DFT results

compound, case, functional, remark, result
"HF-dosed-and-adsorbed Si(100)(2×1)-H (one H atop each dimer atom, 2.5 HF taken up per nm²)", 1.18 nm² surface cell, r2SCAN+rVV10, "a rebuilt layer, which a real surface needn't reach; this method missed its lab check on level shifts", highest occupied level of the slab (relative to vacuum) -5.56 eV; lowest unoccupied level of the slab (relative to vacuum) -3.98 eV
a-SiO2 (4.1 OH/nm²), "reaction O-H* + GaMe3 → O-GaMe2* + CH4 (first ligand exchange), 1.45 nm² supercell", r2SCAN+rVV10, one patch of a glass that a learned potential made, "highest occupied level of the slab (before the step, relative to vacuum) -8.14 eV; lowest unoccupied level of the slab (before the step, relative to vacuum) -1.94 eV; highest occupied level of the slab (after the step, with any gaseous product gone, relative to vacuum) -7.02 eV; lowest unoccupied level of the slab (after the step, with any gaseous product gone, relative to vacuum) -1.74 eV"
2×1-reconstructed silicon (001) surface passivated with hydrogen, "reaction GeH3SiH3(g) + H* → SiH3* + GeH4(g) (exchange with a surface group; the two bonds swap partners) at a surface Ge atom next to Ge, 2.36 nm² supercell", r2SCAN+rVV10, "its k-points omit Γ, so the gap may be too wide", "highest occupied level of the slab (before the step, relative to vacuum) -5.38 eV; lowest unoccupied level of the slab (before the step, relative to vacuum) -3.39 eV; highest occupied level of the slab (after the step, with any gaseous product gone, relative to vacuum) -5.37 eV"
biaxially strained H-passivated Si(001)-2×1 (ε = −1.5%), "neutral Sb atom on Si's site, 2.29 nm² supercell", r2SCAN+rVV10, "its k-points omit Γ, so the gap may be too wide", "highest occupied level of the slab (with Sb in the top atomic layer, without that site's H, relative to vacuum) -5.02 eV; lowest unoccupied level of the slab (with Sb in the top atomic layer, without that site's H, relative to vacuum) -3.73 eV"
a-HfO2 (6.7 OH/nm²), "inhibitor layer of acetic acid (bound by AcOH + OH* → C2H3O2* + H2O), 0.8 molecules per nm² in a 1.19 nm² surface cell", r2SCAN+rVV10, one patch of a glass that a learned potential made, highest occupied level of the slab (relative to vacuum) -5.73 eV; lowest unoccupied level of the slab (relative to vacuum) -1.41 eV
fluorinated α-Al2O3(0001) (15.3 bridging F/nm²) after adsorption of 5.8 HF/nm², 1.37 nm² surface cell, HSE06//r2SCAN+rVV10, "a rebuilt layer, which a real surface needn't reach", highest occupied level of the slab (relative to vacuum) -9.82 eV; lowest unoccupied level of the slab (relative to vacuum) -1.80 eV
β-phase Si3N4 (0001) surface functionalized with NH2 at 6.0 groups/nm² and NH at 6.0 groups/nm², "etch step (*N)2(*NH)GeF + HF(g) → (*N)2GeF2···*NH2 (HF adding across the Ge-N back bond (to *NH); Ge in place of the reacting Si atom), 1.50 nm² surface cell", r2SCAN+rVV10, -, "highest occupied level of the slab (before the step, relative to vacuum) -4.49 eV; lowest unoccupied level of the slab (before the step, relative to vacuum) -0.59 eV; change in the cell's outward dipole (at the transition state, from the surface before the step) -0.30 e Å"
initially clean w-ZnO(10-10) after exchanging 3.0 O per nm² for 2 F each, 1.34 nm² surface cell, HSE06//r2SCAN+rVV10, -, highest occupied level of the slab (relative to vacuum) -7.67 eV; lowest unoccupied level of the slab (relative to vacuum) -5.10 eV
(0001)-oriented 4H-SiC whose topmost Si atoms each carry one OH, "etch step (*C)3Si(OH) + HCl(g) → (*C)3SiCl + H2O(g) (HCl replacing OH), 0.98 nm² surface cell", r2SCAN+rVV10, on the hexagonally stacked one of this polytype's two terraces, "highest occupied level of the slab (before the step, relative to vacuum) -5.79 eV; lowest unoccupied level of the slab (before the step, relative to vacuum) -3.01 eV; highest occupied level of the slab (after the step, with any gaseous product gone, relative to vacuum) -5.95 eV; lowest unoccupied level of the slab (after the step, with any gaseous product gone, relative to vacuum) -3.18 eV"
initially bare In2O3(111) slab in the bixbyite structure with 1.7 O/nm² removed and 2 F added in place of each, 1.78 nm² surface cell, HSE06//r2SCAN+rVV10, -, highest occupied level of the slab (relative to vacuum) -7.65 eV; lowest unoccupied level of the slab (relative to vacuum) -5.25 eV
"monolayer MoS2, after replacing 8.6 S per nm² by O", 1.40 nm² cell, r2SCAN+rVV10, -, highest occupied level of the slab (relative to vacuum) -6.22 eV; lowest unoccupied level of the slab (relative to vacuum) -5.72 eV
H/Ge(110) at a coverage of one H on every top-layer Ge atom, "etch step (*Ge)(*GeH)2GeCl + HCl(g) → (*Ge)(*GeH)GeCl2 + *GeH2 (HCl breaking the Ge-Ge chain bond), 1.36 nm² surface cell", r2SCAN+rVV10, "its k-points omit Γ, so the gap may be too wide", "highest occupied level of the slab (before the step, relative to vacuum) -5.20 eV; lowest unoccupied level of the slab (before the step, relative to vacuum) -3.08 eV; highest occupied level of the slab (after the step, with any gaseous product gone, relative to vacuum) -5.36 eV; lowest unoccupied level of the slab (after the step, with any gaseous product gone, relative to vacuum) -3.63 eV"
(111)-oriented β-PbF2 surface, 1.35 nm² surface cell, HSE06-D3(BJ)//r2SCAN+rVV10, -, highest occupied level of the slab (relative to vacuum) -7.22 eV; lowest unoccupied level of the slab (relative to vacuum) -1.59 eV
hydroxylated monoclinic ZrO2(-111) facet bearing 4.5 bridging OH groups per square nanometer, "inhibitor layer of ethanol (bound by EtOH + OH* → C2H5O* + H2O), 0.8 molecules per nm² in a 1.33 nm² surface cell", r2SCAN+rVV10, -, highest occupied level of the slab (relative to vacuum) -6.35 eV; lowest unoccupied level of the slab (relative to vacuum) -1.93 eV